Simulation summary

When TiWCr2C2 (P4mm) (+0.75% uniaxial strain along [110]) is calculated with LAK, the density of states within about 0.2 eV of the Fermi level is 0.555 states/eV per atom.
We ran PBE+D3(BJ) on HfTiSe$_{2}$Te$_{2}$ (P3m1) ((0001) biaxial strain, ε = -1.5%) and found that its density of states within about 0.2 eV of the Fermi level is 0.368 states/eV per atom, its energy relative to the unstrained cell is 4.262 meV/atom and its mean in-plane stress, positive in tension is -1.679 GPa.
When BaSrMo$_{2}$O$_{6}$ (P4/mmm) ((001) biaxial strain, ε = -1.2%) is calculated with SCAN, the density of states within about 0.2 eV of the Fermi level is 0.341 states/eV per atom.
We ran DFT-LDA on V3Mn3Sn2 (Pm) (+2% uniaxial strain along [010]) and found that its density of states within about 0.2 eV of the Fermi level is 1.012 states/eV per atom, its spin polarisation near the Fermi level is 10.23 % and its largest spin moment on one atom is 1.430 μB.
We ran GGA-PBEsol on Ta$_{2}$Nb$_{3}$N$_{5}$ (P-6m2) ((0001) biaxial strain, ε = -0.75%) (remark: doubtful) and found that its density of states within about 0.2 eV of the Fermi level is 0.069 states/eV per atom.
When Ga3N2As (P3m1) (+1% biaxial strain in the (0001) plane) is calculated with GGA-PBEsol, the density of states within about 0.2 eV of the Fermi level is 0.124 states/eV per atom, the energy relative to the unstrained cell is 1.638 meV/atom and the mean in-plane stress, positive in tension is 2.266 GPa.
When WTaS$_{2}$Se$_{2}$ (P-6m2) is calculated with DFT-LDA, the density of states within about 0.2 eV of the Fermi level is 0.465 states/eV per atom.
When WMoN (P2/m) (under +1.5% shear between [010] and [100]) is calculated with GGA-PBE, the density of states within about 0.2 eV of the Fermi level is 0.571 states/eV per atom, the energy relative to the unstrained cell is 0.834 meV/atom and the shear stress is 1.495 GPa.
We ran r²SCAN on a sheet of HfZrTaS6 and found that its density of states within about 0.2 eV of the Fermi level is 0.320 states/eV per atom.
We ran GGA-PBE on Ni6TlAlN2 (P4/mmm) and found that its density of states within about 0.2 eV of the Fermi level is 0.639 states/eV per atom.
We ran PBE+D3 on Mg$_{6}$Zn$_{2}$PN (P4/mmm) (fixed Mg$_{6}$Zn$_{2}$BN cell) and found that its density of states within about 0.2 eV of the Fermi level is 0.341 states/eV per atom.
When WIrO$_{4}$ (Cmmm) (ε = -2.4% along [010], all other strain components zero) is calculated with PW91, the density of states within about 0.2 eV of the Fermi level is 0.286 states/eV per atom, the energy relative to the unstrained cell is 11.01 meV/atom and the uniaxial stress, positive in tension is -13.36 GPa.
When WC-type molybdenum mononitride (P-6m2) is calculated with DFT-LDA, the density of states within about 0.2 eV of the Fermi level is 0.557 states/eV per atom and the mean Fermi velocity is 6.149 10⁵ m/s.
When Ge$_{2}$SeCTe$_{5}$ (P3m1) is calculated with rev-vdW-DF2 (remark: doubtful), the density of states within about 0.2 eV of the Fermi level is 0.234 states/eV per atom.
We ran optB88-vdW on ZrMoN$_{2}$ (R-3m) and found that its density of states within about 0.2 eV of the Fermi level is 0.556 states/eV per atom and its mean Fermi velocity is 4.558 10⁵ m/s.
We ran GGA-PBEsol on Ni$_{3}$Ag$_{4}$ (I4/mmm) (remark: doubtful) and found that its density of states within about 0.2 eV of the Fermi level is 0.903 states/eV per atom and its largest spin moment on one atom is 0.494 μB.